non-crystalline InGaZnO₄, O atom (bonded to 2 In and 1 Ga; 3.84 Å from the defect) at an O vacancy (charge +2; the missing O was bonded to 3 In and 1 Zn; nearest metals Zn at 1.7 Å, In at 2.2 Å, In at 2.3 Å, Ga at 3.1 Å and Ga at 3.3 Å) by LAK on r²SCAN geometries (remark: such values missed their lab check; a learned potential made the glass; includes a lasting rearrangement of the glass) → nuclear quadrupole coupling constant C_Q of ¹⁷O 4.01 MHz
In-Ga-Zn oxide (amorphous, 3:1:2 metal atomic ratio), O atom (bonded to 4 In at 2.10 to 2.29 Å), quenched, defect-free, sample ID 1 by HSE06 on r²SCAN geometries (remark: such values missed their lab check; a learned potential made the glass) → nuclear quadrupole coupling constant C_Q of ¹⁷O 3.10 MHz
In-Ga-Zn oxide (amorphous, 4:1:1 metal atomic ratio), O atom (bonded to 3 In and 1 Zn at 1.97 to 2.33 Å), quenched, defect-free, sample ID 1 by r²SCAN (remark: such values missed their lab check; a learned potential made the glass) → nuclear quadrupole coupling constant C_Q of ¹⁷O -3.43 MHz, asymmetry parameter η of the electric field gradient tensor 0.63
amorphous In-Ga-Zn oxide (In:Ga:Zn = 1:1:2), O atom (bonded to 2 In and 2 Zn at 1.92 to 2.22 Å), defect-free, quenched sample 5 by r²SCAN with semicore states (remark: such values missed their lab check; a learned potential made the glass) → nuclear quadrupole coupling constant C_Q of ¹⁷O -2.19 MHz